| crystal | space group | case | functional | remark | result |
|---|---|---|---|---|---|
| Zn$_5$S$_3$Se$_2$ | R3m, #160 | - | vdW-DF2 | - | reciprocal of the direction-averaged inverse hole effective mass 0.338 m0 |
| Mn2CoGe | F-43m | - | rev-vdW-DF2+SOC | doubtful | density of states N(E) averaged over approximately E$_F$ ± 0.2 eV 0.944 states/eV per atom; maximum atom-resolved spin moment 3.088 μ_B; maximum absolute site-resolved orbital moment m$_{orb}$ 0.052 μ_B |
| V$_7$Ir | I4/mmm, #139 | - | LDA | - | formation energy -0.3 eV per atom |
| Rb$_2$Sc$_2$Bi$_2$S | I4/mmm, #139 | - | r2SCAN-L | - | density of states N(E) averaged over approximately E$_F$ ± 0.2 eV 0.213 states/eV per atom |
| MgSnZn$_2$O$_4$ | P2/m, #10 | - | r²SCAN | - | electron effective mass m* 0.45 m0 |
| Ta5Cr2 | R-3m | -1.5% biaxial strain in the (0001) plane | WC | - | density of states N(E) averaged over approximately E$_F$ ± 0.2 eV 1.111 states/eV per atom |
| IrTe6Br3 | R-3c | +1.5% uniaxial strain along [0001], other dimensions held | LDA | - | calculated lowest direct band-gap energy E$_{dir}$ 1.088 eV |
| HfOs4Zn2Ge | P4/mmm | - | HSE06 | - | single-crystal elastic constant C33 351.5 GPa; single-crystal elastic constant C44 146.4 GPa; Poisson's ratio (Voigt–Reuss–Hill average) 0.304; longitudinal sound velocity v$_l$ (polycrystalline) 4.896 km s⁻¹; S-wave velocity of the polycrystalline material 2.598 km s⁻¹; Debye characteristic temperature from elastic data 354.5 K |